Calculated properties

When Nb_Si in cubic CoSi (space group P213) is calculated with DFT (r2SCAN) (remark: not checked against measurements), the formation energy relative to that of Nb's most stable site (extreme Co-rich limit, where a native defect costs no energy) is 0.00 eV, the formation energy relative to that of Nb's most stable site (extreme Si-rich limit, where a native defect costs no energy) is 0.45 eV and the formation energy relative to that of Nb's most stable site (chemical potentials midway between their two extremes) is 0.00 eV.

When the reaction NiCp2* → Ni(cyclo[CCHCHCHCH])(Cp)* + H* on Ni-terminated δ-Ni2Si(100) (axes b < a < c) is calculated with harmonic transition-state theory on RPBE//rev-vdW-DF2, the log10 of the forward rate constant in s⁻¹ (200 °C) is 2.4, the log10 of the forward rate constant in s⁻¹ (300 °C) is 4.3, the log10 of the forward rate constant in s⁻¹ (400 °C) is 5.7, the log10 of the backward rate constant in s⁻¹ (300 °C, per site at unit coverages) is -8.0 and the log10 of the reaction probability per collision from the gas (300 °C) is -10.3.

We ran DFT (r2SCAN) on F_Si in Si (neutral charge state, 1 unpaired electron, off-site F, resembling a vacancy–interstitial pair) (remark: rough, as its spin state depends on the k-points; rough, as an atom is too loosely held to be harmonic) and found that its stretching force constant between F and Si (the nearest Si among the neighbors of F and of its starting site) is 21.7 eV/Å², its stretching force constant between F and Si (the 2nd to 3rd nearest Si among the neighbors of F and of its starting site) is 0.4 eV/Å², its stretching force constant between F and Si (the 4th nearest Si among the neighbors of F and of its starting site) is 0.5 eV/Å² and its stretching force constant between F and Si (the 5th to 6th nearest Si among the neighbors of F and of its starting site) is 1.2 eV/Å².

When an unsupported 4.99-nm-thick nanosheet with (110) faces, made of cubic CoAl (space group Pm-3m) (number of atomic layers: 25, T: 300 K, transport axis: [001]) is calculated with RPBE on rescaled PBEsol geometries (remark: not checked against measurements), the ballistic conductance per width is 31.3 G₀/nm, the ballistic conductance per cross-sectional area is 0.477 ×10¹⁵ S/m², the ratio to the bulk's ballistic conductance per area is 1.02 and the ratio to the bulk's conductivity (at the same constant relaxation time) is 0.864.

We ran RPBE//rev-vdW-DF2 on Hf(HI)(NH)I2 on the Hf/N-terminated (100) surface of HfN (remark: the same calculation in rev-vdW-DF2 missed its lab check; the program warned about an electronic state) and found that its formation energy (against Hf(s), HI(g), NH3(g) and H2(g)) is -4.91 eV.

When a fully strained (unrelaxed in-plane) epitaxial Cu layer on W(100) (3 ML) is calculated with r2SCAN+rVV10 (remark: the slab's magnetism may be an artefact), the work function is 4.71 eV, the shortest distance from the first layer to substrate W is 2.64 Å, the Bader charge per atom of the first layer is -0.22 e, the magnitude of the top layer's Hirshfeld spin moment per atom is 0.00 μB and the top layer's d-band centre relative to the Fermi level is -1.96 eV.

We ran transition-state theory on optB88-vdW//r2SCAN+rVV10 on RuO4 adsorbed on a full inhibitor layer of acetic acid (bound by AcOH → C2H3O2* + ½ H2; 7.6 per nm²) on bare Ru(0001) surface (slab cell with a surface area of 1.57 nm²) (remark: not checked against measurements; each molecule is taken to wait as the bound ion; the adsorbed precursor is ionized, so this holds only at about one per cell; with estimated vibrations) and found that its Arrhenius activation energy of molecular desorption (250 °C) is 1.06 eV, its log10 of the rate constant of molecular desorption in s⁻¹ (150 °C) is 2.8, its log10 of the rate constant of molecular desorption in s⁻¹ (250 °C) is 5.2 and its log10 of the rate constant of molecular desorption in s⁻¹ (350 °C) is 6.8.

We ran r2SCAN+rVV10 on Ta(NMe2)5 adsorbed on β-Si3N4(0001) with 6.0 OH and 6.0 NH per nm² (0.67 intact molecules per nm²) (remark: the surface is metastable, as it has a lower form; at best metastable, as a reacted form is lower in r2SCAN+rVV10) and found that its deformation energy of the surface is 0.37 eV, its deformation energy of the adsorbate is 0.37 eV, its interaction energy of the deformed adsorbate and surface is -1.62 eV and its nonlocal dispersion term of the adsorption energy is -0.66 eV.

We ran ωB97M-V//ωB97X-D3(BJ) on the gas-phase dissociative electron attachment e⁻ + BCl(OH2) → BCl⁻ + H2O (remark: not checked against measurements) and found that its thermochemical threshold energy at 0 K is 0.23 eV.

When the gas-phase reaction Si3H8 + HF → SiH2(SiH3)F + SiH4 is calculated with transition-state theory on PBE0-D3(BJ) (remark: not checked against measurements; the barrier from the reactants' complex may be much higher), the log10 of the rate per molecule in s⁻¹ under 100 Pa of the co-reactant (200 °C) is -12.6, the log10 of the rate per molecule in s⁻¹ under 100 Pa of the co-reactant (300 °C) is -9.9 and the log10 of the rate per molecule in s⁻¹ under 100 Pa of the co-reactant (400 °C) is -7.9.

We ran harmonic transition-state theory on rev-vdW-DF2 on the splitting of SiFCH3* into CH3* and SiF* on the tetragonal WSi2(112) surface with silicon as the outermost layer (remark: this method missed its lab check on barriers; the surface itself rearranges) and found that its log10 of the backward rate constant in s⁻¹ (300 °C, per site at unit coverages) is 1.3.

When the replacement of H2O in [AuBr3(H2O)] by Br⁻ to form [AuBr4]⁻ in aqueous solution is calculated with ωB97M-V/C-PCM//B3LYP-D4 with no outer waters (remark: the same calculation in ωB97M-V/SMD missed its lab check), the log10 of the binding constant at 25 °C is 13.6.

We ran LDA on r2SCAN+rVV10 geometries on brookite TiO2(001) (Pbca, free-standing slab, 6 cation layers) (Miller indices referred to a 9.2 × 5.4 × 5.1 Å cell, 1 NH3 adsorbed per 50 Å² surface cell on each side) (remark: not checked against measurements; sensitive to the arrangement of H) and found that its magnitude of the difference between its faces' vacuum levels is 0.00 eV.

We ran transition-state theory on HSE06-D3(BJ)//r2SCAN+rVV10 on MoO2Cl2 adsorbed on a full inhibitor layer of butyl(dimethylamino)dimethylsilane (bound by SiMe2(nBu)(NMe2) + H* → SiC6H15* + C2H7N; 2.1 per nm²), less one molecule per cell, on amorphous SiO2 with 4.1×10¹⁴ OH/cm² (slab cell with a surface area of 1.45 nm²) (remark: not checked against measurements; one patch of a glass that a learned potential made; the slab has a lower form; with estimated vibrations) and found that its Arrhenius activation energy of molecular desorption (400 °C) is 0.65 eV, its log10 of the rate constant of molecular desorption in s⁻¹ (250 °C) is 10.2, its log10 of the rate constant of molecular desorption in s⁻¹ (400 °C) is 11.6 and its log10 of the rate constant of molecular desorption in s⁻¹ (550 °C) is 12.5.

We ran hybrid DFT (HSE06) on bcc Li (remark: not checked against measurements) and found that its Fermi surface area summed over both spins is 31.6 Å⁻², its mean Fermi velocity is 10.4 ×10⁵ m/s and its density of states at the Fermi level is 0.398 states/(eV atom).

We ran r2SCAN ΔSCF on r2SCAN+rVV10 geometries on an O atom (bonded to H and C, and to Rh of the surface) of intact adsorbed EtOH on bare Rh(111) (coverage 1.01 per nm²) and found that its core-level O 1s binding energy (from the Fermi level, calibrated to one measured line) is 532.75 eV.

When aqueous-phase scission of the silicon–oxygen bond in Si(OSiH3)(OH)2-OSiH3 (a molecular model for SiO2) by H3PO4 (3 additional explicit H₂O, etchant at 1 mol L⁻¹, associative reaction path) is calculated with ωB97M-V/SMD//B3LYP-D4 (remark: this method missed its lab check), the Gibbs energy barrier at 25 °C (largest rise from the reactants or any minimum reached first) is 69.4 kJ/mol, the log10 of the Eyring rate per bond in s⁻¹ (25 °C, 1 mol/L of etchant) is 0.6 and the log10 of the second-order Eyring rate constant per bond in L mol⁻¹ s⁻¹ (25 °C, dilute limit) is 0.6.

When Br_O in sapphire (Al2O3) (defects of charge +1 at 1 × 10²⁰ cm⁻³, no scattering by free electrons or holes) is calculated with r2SCAN + T-matrix and Boltzmann transport (remark: this method missed its lab check on dopants that give free carriers; the defect's scattering is probably a little low), the mean phonon-defect scattering rate (2 THz) is 1.0 ns⁻¹, the mean phonon-defect scattering rate (3 THz) is 8.9 ns⁻¹, the mean phonon-defect scattering rate (4 THz) is 160 ns⁻¹, the mean phonon-defect scattering rate (6 THz) is 230 ns⁻¹, the mean phonon-defect scattering rate (8 THz) is 170 ns⁻¹ and the mean phonon-defect scattering rate (12 THz) is 180 ns⁻¹.

We ran ωB97M-V/SMD//B3LYP-D4 with no outer waters on aqueous [As(H2PO4)(OH)2] (trigonal pyramidal, singlet, ligand bound by 1 phosphoryl O, protonated at phosphoryl O ×2; ligand, in any protonation state: phosphate) and found that its Wiberg bond order from As to the ligand's phosphoryl O is 0.65 and its Wiberg bond order from As to hydroxide is 0.82.

When interstitial O at the NiAl(110)/Ru(0001) coincidence interface (most stable solute site, one solute atom every 0.93 nm², 8:15 match of surface cells, rotated 30°, Ru strained -0.2% and -2.2% in-plane) is calculated with DFT (r2SCAN) (remark: an idealized interface, with no sites tried inside the Ru), the shortest O-Al distance from the solute is 1.80 Å, the shortest O-Ni distance from the solute is 1.90 Å, the Bader charge of the O solute is -1.59 e and the Voronoi volume of the O solute is 8.9 Å³.

We ran r2SCAN with semicore states on a Ga atom (bonded to 4 O at 1.82 to 1.97 Å) in amorphous indium gallium zinc oxide with an atomic ratio of In:Ga:Zn = 2:2:1 (melt-quench model no. 4, without defects) (remark: such values missed their lab check; a learned potential made the glass) and found that its quadrupole coupling C_Q of ⁷¹Ga is 33.6 MHz.

When wurtzite GaN with In on 50% of the cation sites (stress-free, one quasi-random Ga24In24N48 cell, single domain) is calculated with DFT (PBEsol) (remark: not checked against measurements; the gap is narrow, which makes responses unsure), the piezoelectric constant e33 is 1.01 C/m², the piezoelectric constant e31 is -0.51 C/m², the piezoelectric constant e15 is -0.36 C/m² and the piezoelectric constant e31,f of a clamped film is -0.84 C/m².

We ran transition-state theory on optB88-vdW//r2SCAN+rVV10 on the reaction Ru(tmm)(CO)3 → Ru(tmm)(CO)2* + CO (Ru(tmm)(CO)3 = tricarbonyl(trimethylenemethane)ruthenium) at a full inhibitor layer of trimethoxy(propyl)silane (bound by Si(nPr)(OMe)3 + H* → SiC5H13O2* + CH4O; 2.5 per nm²), less one molecule per cell, on amorphous HfO2 with 6.7×10¹⁴ OH/cm² (10 Pa gas pressure, 1.19 nm² cell) (remark: not checked against measurements; one patch of a glass that a learned potential made; with estimated vibrations) and found that its log10 of the net rate per site in s⁻¹, ignoring competing reactions (150 °C) is -14.7, its log10 of the net rate per site in s⁻¹, ignoring competing reactions (250 °C) is -12.0 and its log10 of the net rate per site in s⁻¹, ignoring competing reactions (350 °C) is -10.1.

We ran PBEsol + Kubo-Greenwood on a random distribution of Sc on the Al sublattice of cubic Al3Sc (space group Pm-3m) (4% of Al sites, equivalent to 2.9 per 100 total lattice sites, no thermal vibrations, isotropic average) (remark: not checked against measurements) and found that its residual resistivity is 40.1 μΩ cm and its residual resistivity per defect concentration is 14 μΩ cm per % of sites.